Formula; Symmetry; Case; Theory; Remark; Principal ⁶⁹Ga hyperfine value (smallest in size) [MHz]; Principal ⁶⁹Ga hyperfine value (middle in size) [MHz]; Principal ⁶⁹Ga hyperfine value (largest in size) [MHz]
wurtzite gallium nitride; -; B-for-Ga substitution adjacent to a N interstitial (B_Ga–N_i), charge 0, spin 1/2, about Cs symmetry, nucleus: Ga with 4 N at 1.91 to 1.95 Å, 3.64 Å from the atom with the most spin, mean of 2 alike; HSE06; the isotropic part lacks core polarization; 11.2; 11.3; 14.5
beta-gallium(III) oxide; -; As-for-O substitution (As_O), charge +2, spin 1/2, on the O site with 3 Ga at a mean 1.91 Å, about C1 symmetry, nucleus: Ga with 4 O at 1.82 to 1.89 Å, 3.06 Å from the atom with the most spin; HSE06; "this charge is never the stable one; the isotropic part lacks core polarization"; -21.3; -23.3; -23.7
zinc-blende GaAs; F-43m; N on As's site next to a vacancy of As, charge 0, spin 1/2, about C1 symmetry, nucleus: Ga with 1 N at 2.04 Å and 3 As at 2.49 to 2.50 Å, 3.41 Å from the atom with the most spin; HSE06; "this charge is never the stable one; the isotropic part lacks core polarization"; 84.2; 85.5; 98.3
monoclinic IGZO (InGaZnO4); #10; In vacancy (V_In), Ga and Zn ordered in rows, charge -2, spin 1/2, on the In site with 6 O at a mean 2.19 Å, about Cs symmetry, nucleus: Ga with 5 O at 1.87 to 2.19 Å, 3.7 Å from the atom with the most spin, mean of 2 alike; HSE06; the isotropic part lacks core polarization; -2.09; -3.16; -3.26